| Crystal | Case | Theory | Remark | Result |
|---|---|---|---|---|
| polar orthorhombic (Pca21) Hf0.25Zr0.75O2 with Si on 3.12% of the cation sites | stress-free, one quasi-random Zr24Hf7SiO64 cell, uniform polarization reversal with the polar and spacer layers swapping roles | r2SCAN | not checked against measurements; another path to the same state is lower | switching barrier 51.8 meV per formula unit |
| wurtzite ZnO with Na on 4.17% of the cation sites and B on 4.17% of the cation sites | stress-free, one quasi-random Zn44Na2B2O48 cell, lowest unconstrained path found for polarization reversal in 48 formula units | r2SCAN+rVV10 | not checked against measurements | switching barrier 56.6 meV per formula unit |
| Ga-substituted polar orthorhombic ZrO2 with Ga on 6.25% of cation sites and 1.56% of the O sites vacant to compensate it | (001) film, -2% biaxial strain, one Zr30Ga2O63 SQS, lowest-barrier unconstrained switching path found, 32 f.u. | r2SCAN | not checked against measurements; its saddle is one of uniform reversal | switching barrier 28.4 meV per formula unit |
| polar orthorhombic ZrO2 (space group Pca2_1) with 3.12% of the cations replaced by Si and 3.12% by Ti | fully relaxed, one Zr30SiTiO64 SQS, uniform shift-across (SA) switching path through Pbcm, O passing through the cation planes | PBEsol | not checked against measurements; the polar phase is strongly distorted | switching barrier 131.9 meV per formula unit; energy of the reversed state relative to the start, with the dopants left in place 1.8 meV per formula unit; spontaneous polarization (half the charge switched along c) 76.9 μC/cm² |